1. RbNa2Nb3O9 (space group P6mm): r2SCAN+rVV10 (remark: without LO-TO splitting) top optical phonon 846 cm-1